DFT (r2SCAN) predicts that Pd₄AuSn (C2/m) has an enthalpy of formation of -0.35 eV atom⁻¹.

DFT (r2SCAN) gives Pd₂P (Cmc2₁) (remark: doubtful: it includes the strain energy of another functional's geometry) an enthalpy of formation of -0.43 eV atom⁻¹.

GAM gives ordered Hg₀.₆Zn₀.₄Se₀.₄Te₀.₆ (Cm) (remark: doubtful: it includes the strain energy of another functional's geometry) an enthalpy of formation of -0.13 eV atom⁻¹.

PET-OMat-S (machine-learned potential) gives NbCoGe (Pnma) an enthalpy of formation of -0.46 eV atom⁻¹.

DFT (r2SCAN) predicts that Ti4SiGeW2C8 (Cm) has an enthalpy of formation of -0.05 eV atom⁻¹.

MACE-MPA-0 (machine-learned potential) predicts that TiTa₂Ru₅Al₂ (P4/mmm) has an enthalpy of formation of -0.63 eV atom⁻¹.

optB88-vdW predicts that Hf5TiN5 (C2/m) (remark: doubtful: it includes the strain energy of another functional's geometry) has an enthalpy of formation of -1.91 eV atom⁻¹.

r2SCAN+D3(BJ)-ATM predicts that ordered Ba₀.₅Ca₀.₅CO₃ (P2₁/m) (remark: doubtful: it includes the strain energy of another functional's geometry) has an enthalpy of formation of -2.49 eV atom⁻¹.

rev-vdW-DF2 predicts that Zn2In2S5 (R3m) has an enthalpy of formation of -0.70 eV atom⁻¹.

MACE-MPA-0 (machine-learned potential) gives MgRhCoSi (F-43m) an enthalpy of formation of -0.51 eV atom⁻¹.

DFT-PBEsol predicts that RbNa2Bi (Fm-3m) has an enthalpy of formation of -0.38 eV atom⁻¹.

rev-vdW-DF2 gives HfZr2NbS8 (C2/m) an enthalpy of formation of -1.56 eV atom⁻¹.

DFT (r2SCAN) gives PdRh3Ni4As2P2 (I4mm) an enthalpy of formation of -0.53 eV atom⁻¹.

vdW-DF2 gives TiRhPtZn (I4̄m2) (remark: doubtful: it includes the strain energy of another functional's geometry) an enthalpy of formation of -0.66 eV atom⁻¹.

DFT (LDA) gives Y₃MnAl₃Si₂ (P6̄2m) (remark: not the ground state; doubtful: it includes the strain energy of another functional's geometry) an enthalpy of formation of -0.66 eV atom⁻¹.

PET-OMat-S (machine-learned potential) predicts that SrPdIn₂Ga₂ (Cmc2₁) has an enthalpy of formation of -0.44 eV atom⁻¹.

hybrid DFT (HSE06) gives Zr₄InC₂S (P6̄m2) (remark: doubtful: it includes the strain energy of another functional's geometry) an enthalpy of formation of -1.21 eV atom⁻¹.

BEEF-vdW gives a two-dimensional crystal of Zr₂PS₂ (R3̄m) (layer count 1) an enthalpy of formation of -1.47 eV atom⁻¹.

DFT-PBEsol gives K₄LiAg₃Se₄ (I4̄2m) an enthalpy of formation of -0.80 eV atom⁻¹.

RPA@r2SCAN predicts that Au₂LiPO₄ (I4̄) has an enthalpy of formation of -1.27 eV atom⁻¹.

DFT (r2SCAN) gives Y₂PtAl (P4/mmm) an enthalpy of formation of -0.88 eV atom⁻¹.

DFT (LDA) gives AuAlS2 (Ibam) (remark: doubtful: it includes the strain energy of another functional's geometry) an enthalpy of formation of -0.75 eV atom⁻¹.

DFT (LDA) predicts that Ni2PdAu3Zn6 (I4mm) (remark: doubtful: it includes the strain energy of another functional's geometry) has an enthalpy of formation of -0.28 eV atom⁻¹.

SevenNet-l3i5 (machine-learned potential) predicts that Sr₂Pd₄ZnSi₃ (P4̄m2) has an enthalpy of formation of -0.70 eV atom⁻¹.

DFT (r2SCAN) gives ordered Sc₃AsSe₁.₅S₀.₅ (C2) an enthalpy of formation of -1.85 eV atom⁻¹.

DFT-PBEsol gives Pb₂SeO₄F₂ (C2/c) an enthalpy of formation of -1.44 eV atom⁻¹.

PET-MAD-S 1.6 (machine-learned potential) gives Ag₄In (I4/m) an enthalpy of formation of -0.03 eV atom⁻¹.

DFT-PBEsol gives Hf₄VGa₃ (I4/mcm) an enthalpy of formation of -0.42 eV atom⁻¹.

SOGGA gives ordered PbSn₃Se₂.₅S₁.₅ (Cm) (remark: doubtful: it includes the strain energy of another functional's geometry) an enthalpy of formation of -0.45 eV atom⁻¹.

vdW-DF2 predicts that La₄SbSe₂S (Fmmm) (remark: doubtful: it includes the strain energy of another functional's geometry) has an enthalpy of formation of -1.84 eV atom⁻¹.

r2SCAN+D3(BJ)-ATM+SOC predicts that CsTiSeS₂ (P1̄) (remark: doubtful: it includes the strain energy of another functional's geometry) has an enthalpy of formation of -1.47 eV atom⁻¹.

r2SCAN+rVV10 gives a two-dimensional crystal of PbMnBr₄ (P2/m) (layer count 1) an enthalpy of formation of -1.26 eV atom⁻¹.